DFT results

an isolated slab with 12 metal-atom layers built from bulk ferroelectric Pca21 HfO2 in the (101) orientation (polar axis ∥ c, H2O adsorbed on both sides (3 per side per 36 Å² cell), the positive side losing 1 H⁺ per cell to the negative side) was studied in r2SCAN+rVV10 (remark: not checked against measurements; some molecules are loosely bound and turn easily; sensitive to the arrangement of H; the k-mesh can miss a band edge), where its ionization energy I at the face with positive polarization charge equals 6.83 eV, its ionization energy of the negative polar surface equals 5.64 eV, its electron affinity of the positive polar surface equals 2.21 eV, its electron affinity (EA) on the face with negative polarisation charge equals 1.02 eV and its calculated bandgap (counting any surface states) equals 4.6 eV.
interstitial B at the metastable form of the coincidence interface of RuAl(110) with O-terminated α-quartz SiO2(0001) (one solute atom per 1.26 nm², matched at 10:6 surface cells, rotated by 0°, SiO2 strained by 1.1% and -1%) was studied in DFT (PBEsol) (remark: the same calculation in r2SCAN missed its lab check; an idealized interface, with no sites tried inside the SiO2; the partner has distorted; the clean interface may be only metastable; the interface was relaxed in a higher electronic state; the conductor would break within itself first; the fracture surfaces are metastable; the bare oxygen-rich face may have a lower form), where its free-surface minus interface segregation energy per solute atom (Rice-Wang, negative = embrittling), with the solute on the RuAl fracture surface equals -0.10 eV.
Within HSE06 on r2SCAN geometries, an O atom (bonded to 2 In and 2 Zn; 3.39 Å from the defect) at interstitial H (charge -1; as a hydroxyl; nearest metals Zn at 2.5 Å, In at 2.7 Å, In at 2.9 Å, Zn at 3.0 Å and In at 3.4 Å) in amorphous InGaZnO4 of low density (5.24 g/cm³) (remark: such values missed their lab check; a learned potential made the glass; the structure isn't a minimum in HSE06; it may ionize in a larger cell; metals trap two of the electrons, and in HSE06 such forms are almost never as stable as charge +1; the sign means little, as η is near 1) is found to have an oxygen-17 quadrupolar coupling C_Q of -3.04 MHz.
Within r2SCAN with HSE06 band edges, Sb incorporated on the Si sublattice in zircon-type HfSiO4 (best-case growth conditions for incorporation, μ_Sb = -2.29 eV and μ_Si = -7.1 eV with the elemental standard states as zero) (remark: not converged with the cell's size; not checked against measurements) is found to have a formation energy at the VBM for charge state +1 of -0.53 eV, a formation energy at the VBM for charge state 0 of 3.23 eV, a formation energy at the VBM for charge state -1 of 7.16 eV and an energy of defect formation with the Fermi level at the gap centre of 3.09 eV.
Within rev-vdW-DF2, the reaction Ru(EtCp)(dmpd)* → Ru(dmpd)* + (EtCp)* on Ru(0001) precovered with 10.1 H per nm² (1.59 nm² cell, dmpd: 2,4-dimethylpentadienyl) (remark: the layer rearranges into a higher form than its reference, and a lower one may exist; the search may have missed a lower arrangement of the layer; DFT didn't follow the whole path; the saddle is mainly another motion than the bond's breaking) is found to have a d_TS(Ru-C), breaking bond of 2.13 Å, a magnitude of the TS imaginary frequency with the slab atoms held fixed of 60 1/cm, a Q_ads^TS (Bader, net) of -0.02 e and a ZPE correction to the forward barrier of -0.14 eV.
The initial uptake of (cyclopentadienyl)tris(dimethylamido)hafnium after the inhibitor butylphosphonic acid (100 Pa; a full layer wherever it stays) on clean Cu(111) surface versus an a-HfO2 surface with 6.7 OH groups per nm² (10 Pa precursor partial pressure) was studied in transition-state theory on optB88-vdW//r2SCAN+rVV10 (no better than guessing on published processes) (remark: r2SCAN+rVV10 missed its lab check on sticking probabilities; first steps on ideal surfaces, not a film's selectivity; one patch of a glass that a learned potential made; the limits are for a further step that takes 1 s or no time; this approach missed its lab check on selectivity; uptake on Cu(111) is rough; uptake on HfO2 is rough), where its lower limit of log_10[R_uptake(Cu(111))/R_uptake(HfO2)] at 150 °C equals -39.9, its lower limit of log_10[R_uptake(Cu(111))/R_uptake(HfO2)] at 250 °C equals -31.4, its lower limit of log_10[R_uptake(Cu(111))/R_uptake(HfO2)] at 350 °C equals -25.6, its upper limit of log10 of the uptake rate on Cu(111) over that on HfO2 at 150 °C equals -4.7, its upper limit of log10 of the uptake rate on Cu(111) over that on HfO2 at 250 °C equals -3.0 and its upper limit of log10 of the uptake rate on Cu(111) over that on HfO2 at 350 °C equals -1.8.
GaMe3 adsorbed on amorphous SiO2 with 4.1 OH per nm² (molecularly adsorbed at 0.69 per nm²) was studied in RPA+rSE@PBEsol//r2SCAN+rVV10 (remark: not checked against measurements; one small patch, and a learned potential made the glass; the surface is metastable, as it has a lower form), where its adsorption energy, negative when adsorption is favourable equals -0.73 eV.
Ti substituting for Al at the Σ3 (111)[1-10] symmetric tilt grain boundary in CsCl-type RhAl (one solute atom per 0.61 nm²) was studied in DFT (PBEsol) (remark: not checked against measurements), where its E_seg at the most stable segregation site, relative to a substitutional site in bulk RhAl (negative if bound) equals -0.17 eV.
the dissociative (e,2e) ionization of gas-phase Zr(SiH3)4 to SiH3⁺ and neutral Zr(SiH3)3 was studied in r2SCAN-D4//ωB97X-D3(BJ) (remark: not checked against measurements), where its thermodynamic threshold energy at 0 K equals 10.54 eV.
Within DD-RSH-CAM, Ge incorporated on the Sb sublattice in orthorhombic Sb2Se3 (Pnma) (Wyckoff 4c, CN = 6 (Se), d_avg = 2.95 Å) (remark: this method missed its lab check) is found to have a charge-state transition level (3+/−) referenced to the VBM of 0.45 eV and a charge-state transition level (3+/−) under the CBM of 0.95 eV.
The complex formed by a C interstitial and interstitial N in 4H-SiC (P63mc) (4H phase, S = 1/2 center with net charge 0 e, local symmetry close to C1) was studied in HSE06 hybrid DFT (remark: this charge is never the stable one), where its total spin population on the C atoms equals 0.77 electrons, its total spin population on the N atoms equals 0.01 electrons and its total spin population on the Si atoms equals 0.22 electrons.
Within r2SCAN meta-GGA, MnP-type NiSi with Ru substituted on Ni sites at the (110) twin boundary (on a Ni site at a distance of 2.9 Å from the grain boundary plane, 1 solute atom per 0.68 nm² of boundary) (remark: not checked against measurements) is found to have a solute segregation energy, referenced to a substitutional site in bulk NiSi (negative values favour segregation) of 0.13 eV.
cyclo[CH(O)CHCHCHCH]* → C5H5* + O* on the Ir(111) surface was studied in RPBE//rev-vdW-DF2 (remark: not checked against measurements), where its surface reaction energy ΔE, each adsorbate in its own cell equals -0.38 eV.
Within r2SCAN+rVV10, the etch step *WF2 + *F → WF3(g) (the W is an adatom, and takes F from the terrace) on W(110) with a terrace F coverage of 0.9 nm⁻² (in-plane supercell area: 1.13 nm2) is found to have a W-F separation at the saddle point (bond formed in the reaction) of 2.91 Å, a r‡(W-F), shorter of two cleaved bonds of 3.13 Å, a W–F distance at the saddle point, longer of two bonds broken by the reaction of 3.81 Å and a lower bound on the imaginary-mode wavenumber of the transition state of 131 1/cm.
gaseous C2H5I (name: iodoethane) was studied in ωB97M-V//ωB97X-D3(BJ) (remark: not checked against measurements; spin-contaminated), where its anion vertical detachment energy (anion consists of loosely bound fragments) equals 3.06 eV.
Within rev-vdW-DF2, the surface reaction PtI2* → PtI* + I* on the Si-terminated PtSi(011) surface (axes b < a < c) (remark: this method missed its lab check) is found to have an E_TS − E_IS, with the adsorbed reactant as initial state of 0.23 eV.
Within r2SCAN-D4//ωB97X-D3(BJ), the vapor-phase conversion of RhCl(CO) into RhH(CH3)Cl(CO) via CH4 oxidative addition (remark: the same calculation in ωB97M-V missed its lab check on activation energies) is found to have an activation enthalpy at 298 K relative to the separated reactants on the singlet surface of -26.7 kJ/mol.
Within HSE06 (relaxed in HSE06), a substitutional nitrogen impurity (N_O) in amorphous In-Ga-Zn-O of composition In:Ga:Zn = 4:2:3 (in place of an O atom that was bonded to two Ga (1.89, 1.92 Å) and two In (2.29, 2.30 Å)) (remark: a learned potential made the glass; not checked against measurements, and a related check on crystals missed; the RPA puts such levels lower in energy; one site in one model) is found to have a charge-state transition level (+/−) under the CBM of 0.74 eV.
Si4O5N2/Si(001) interface with a nearby oxygen vacancy (2-coordinated site (all Si) in amorphous Si4O5N2, 4.8 Å away from interface 2) was studied in HSE06 hybrid DFT (remark: one site in one model; this method missed its lab check), where its isotropic 29Si hyperfine parameter at the most spin-polarized atom in charge state +1 equals -1031.9 MHz.
substitutional Ti on an In site near the amorphous Al2O3/amorphous In3GaZn2O8 interface (2.3 angstroms inside the In3GaZn2O8 (amorphous) from interface 1) was studied in HSE06 hybrid DFT (remark: one site in one model; shallow levels aren't counted), where its only stable charge state within the gap of amorphous In3GaZn2O8 equals 1 e.
Within r2SCAN+rVV10, polar o-Hf0.5Zr0.5O2 with 6.25% of the cations replaced by Y and 1.56% of the O sites left vacant as compensation ((111) thin film, in-plane biaxial strain -3%, one Hf15Zr15Y2O63 quasirandom supercell, homogeneous ferroelectric switching with the path passing through the tetragonal polymorph) (remark: this method missed its lab check; real films switch at far lower fields) is found to have an E_c,int from the path's maximum slope, forward direction of 8.1 MV/cm and a backward-switching intrinsic E_c, from the steepest gradient of the energy–polarization path of 8.8 MV/cm.
Pt grown pseudomorphically on Ag(110) was studied in rev-vdW-DF2 (remark: the same calculation in r2SCAN+rVV10 missed its lab check on wetting; two layers have merged into one denser, buckled layer), where its energy cost per atom of growing monolayer 2 from strain-free bulk metal equals -0.11 eV and its energy cost per atom of growing monolayer 3 from strain-free bulk metal equals 0.24 eV.
polar o-ZrO2 with 6.25% of the cations replaced by Y and 1.56% of the O sites left vacant as compensation (film orientation (111), biaxial strain +1%, alloy model: one Zr30Y2O63 SQS, domain state: single, tensor axes: 1 = long axis, 3 = P direction from the fluorite reference) was studied in r2SCAN meta-GGA (remark: not checked against measurements), where its piezoelectric tensor component e33 equals -1.19 C m⁻², its piezoelectric tensor component e31 equals -1.91 C m⁻², its piezoelectric tensor component e32 equals -1.82 C m⁻², its piezoelectric tensor component e15 equals -0.29 C m⁻² and its piezoelectric tensor component e24 equals 0.72 C m⁻².
Within r2SCAN+rVV10, Hf(NMe2)4 adsorbed on hydroxylated anatase TiO2(001), with 4.7 terminal OH per nm² (coverage 0.78 per nm², intact) (remark: the real surface's reconstruction is left out; at best metastable, as a reacted form is lower in r2SCAN+rVV10) is found to have a sum of the net atomic Bader charges over the adsorbate of 0.46 e and an E_vac(after adsorption) − E_vac(before adsorption) of -0.92 eV.